Calculated properties

tetragonal TaIn3 [I4/mmm, tetragonal] was studied in hybrid DFT (HSE06), where its bulk modulus B equals 108 GPa. Within DFT (r2SCAN), monoclinic K5AuIBr3 [Cm, monoclinic] is found to have an electron band mass of 0.92 m0. Within optB88-vdW, tetragonal MgCu2SnSe4 [I-4, tetragonal] is found to have a formation energy from the elements of -0.5 eV/atom. Within r²SCAN+rVV10+SOC, trigonal Sn2ZnSSe2 [P3m1, trigonal] is found to have a volume per atom of 30 Å³/atom. tetragonal LiAlI4 [I-4, tetragonal] ((100) plane strained biaxially by -0.5%) was studied in hybrid DFT (HSE06), where its calculated VBM–CBM gap equals 4.8 eV. monoclinic ordered TiGe0.5Si1.5 [Cm, monoclinic] was studied in hybrid DFT (HSE06), where its density of states within about 0.2 eV of the Fermi energy equals 0.343 states/eV per atom. NaAlTe2 [P-4m2] was studied in PBEsol+D3(BJ), where its single-crystal elastic constant C11 equals 63.15 GPa, its single-crystal elastic constant C12 equals 9.58 GPa, its single-crystal elastic constant C13 equals 22.89 GPa, its single-crystal elastic constant C33 equals 52.46 GPa and its single-crystal elastic constant C44 equals -2.75 GPa. BaCaZnAs2 [Cmc21] was studied in HISS, where its directionally averaged hole effective mass (harmonic mean) equals 0.324 m0.